| compound | symmetry | theory | remark | ΔE_f [eV per atom] |
|---|---|---|---|---|
| magnesium boron nitride | P6_3/m | PET-OMat-S (machine-learned potential) | - | -0.89 |
| Mo10NbTa3Ti2 | Pmmm | MACE-MPA-0 (machine-learned potential) | - | -0.13 |
| Ga2TeSe | P3m1 | MS2 | doubtful: it includes the strain energy of another functional's geometry | -0.43 |
| Au2MnMg | P4/mmm | HSE06 | doubtful: it includes the strain energy of another functional's geometry | -0.46 |
| In6Ir4Sr | I-42m | PET-OMat-S (machine-learned potential) | - | -0.23 |
| In2S2Se | C2/c | HSE06 | - | -0.62 |
| Rh10SiGe5 | Pm | MACE-MPA-0 (machine-learned potential) | - | -0.53 |
| SnPt5 | C2/m | MACE-MPA-0 (machine-learned potential) | - | -0.22 |
| Hg8Zn4Se6Te3S3 | Cm | optPBE-vdW | doubtful: it includes the strain energy of another functional's geometry | -0.26 |
| Pd2IrCo3Y8 | Pm | PET-OMat-S (machine-learned potential) | - | -0.44 |
| Al2In2TiHf3 | I4mm | LDA | doubtful: it includes the strain energy of another functional's geometry | -0.31 |
| CaMn4Ge6 | I-42m | PBEsol | - | -0.19 |
| PdCu4O8 | F-43m | PBEsol | - | -0.23 |
| Pd4Ti3Sb4 | I-42m | PBEsol | - | -0.61 |
| Sr2MnRh4Sb3 | P-4m2 | LDA | not the ground state; doubtful: it includes the strain energy of another functional's geometry | -0.52 |
| TiScMgS4 | Imma | vdW-DF2 | doubtful: it includes the strain energy of another functional's geometry | -1.81 |